| crystal | symmetry | case | method | remark | result |
|---|---|---|---|---|---|
| amorphous InGaZnO4 with 6.9 OH groups/nm² | - | O atom (in C8H20N2OTa; bonded to H and Ta, and to Ga of the surface) of the adsorbed product of the step O-Ta(NtBu)(NEt2)2* + H2O → O-Ta(NtBu)(NEt2)(OH)* + HNEt2 (earlier: Ta(NtBu)(NEt2)3 binds at O-H and loses NEt2 as HNEt2), adsorption density 0.86 nm⁻² | r²SCAN+rVV10 | one small patch, and a learned potential made the glass; the surface is metastable, as it has a lower form; the product may have lower forms | r(O-H) 0.96 Å; r(O-Ta) 2.16 Å; distance from adsorbate O to the bonded surface Ga atom 1.93 Å; vertical distance above the highest heavy atom of the adsorbate-free surface 0.3 Å |
| loss of SiH3 from adsorbed SiH3CH3, giving CH3* and SiH3*, on Si-terminated CoSi2(111) already carrying 3.6 CO per nm² | - | simulation cell of 1.12 nm² in the surface plane | r²SCAN+rVV10//rev-vdW-DF2 | not checked against measurements | reaction energy with each species adsorbed separately -0.67 eV |
| anatase titania | - | vacancy on the Ti sublattice (V_Ti), spin state with total moment 1 μB for defect charge -3 and 0 μB for defect charge -4 | DD-r²SCAN + one-dimensional multiphonon theory with HSE06 coupling | one charge is never the lowest (negative U); the host also self-traps holes; from an extrapolated curve; near or past the s-wave limit, so it only shows fast capture; such values missed their lab check badly, and real capture can be far faster | hole trapping cross-section at 300 K, direct multiphonon mechanism, trap charge -4 before capture 2.1e-13 cm² |
| zinc-blende SiGe | #216 | germanium–silicon divacancy (V_Ge–V_Si), an ordered alloy, charge +1, spin 1/2, about Cs symmetry, nucleus: Si with 4 Ge at 2.40 Å, 11.8 Å from the atom with the most spin | PBEsol on HSE06 geometries | rough, as it's sensitive to the k-mesh; the isotropic part lacks core polarization | ²⁹Si isotropic hf coupling (A_xx + A_yy + A_zz)/3 -12.6 MHz; ²⁹Si dipolar hyperfine coupling T (A∥ = a_iso + 2T) -0.81 MHz |
| ferroelectric orthorhombic hafnium dioxide | - | La–vacancy complex (La_Hf–V_O), charge state 0, total spin 1/2, O site with CN = 3 (avg. O–Hf 2.10 Å), point group ≈ C1 | PBEsol on HSE06 geometries | the electron may be partly the host's own | spin population summed over all Hf atoms 0.47 electrons; spin population summed over all La atoms 0.20 electrons; spin population summed over all O atoms 0.33 electrons |
| AuAl | #11 | N–vacancy complex (N_i–V_Al), Al vacancy at Wyckoff 2e, nearest Au neighbor at 2.61 Å, β = 92° | r²SCAN + defect scattering theory | not checked against measurements; a host atom left its site as it relaxed; may depend on the cell's size; only metastable, as the same atoms are lower as a pair | average residual resistivity per at.% over crystal directions, dilute limit 33.4 μΩ cm per at.%; a-axis residual resistivity per atomic percent in the dilute limit 50.4 μΩ cm per at.%; specific residual resistivity along the b axis (dilute limit) 31.8 μΩ cm per at.%; dilute-limit defect resistivity per at.% for current along c 18.1 μΩ cm per at.% |
| gaseous SnCl2(OMe2) | - | name: dichloro(dimethyl ether)tin | binary-encounter-Bethe (BEB) theory on G0W0 levels//ωB97X-D3(BJ) | not checked against measurements | total ionisation cross section σ_ion for 10 eV electrons 0.139 Å²; total ionisation cross section σ_ion for 12 eV electrons 1.03 Å²; total ionisation cross section σ_ion for 15 eV electrons 3.58 Å²; total ionisation cross section σ_ion for 20 eV electrons 8.02 Å²; total ionisation cross section σ_ion for 30 eV electrons 14.0 Å²; total ionisation cross section σ_ion for 50 eV electrons 18.5 Å² |
| HfZrO4 (HZO) | #7 | vacancy–H complex (V_O–H_i), 2Hf+1Zr-coordinated O site (mean 2.11 Å), net spin polarization 1 μB in the +2 charge state and 0 μB in the +1 charge state, +1 state taken in its metastable configuration | HSE06 | one charge is never the lowest (negative U); the pair isn't bound at some charges | (+2/+1) thermodynamic transition level above the valence band edge 4.09 eV; (+2/+1) thermodynamic transition level below the conduction band edge 1.53 eV |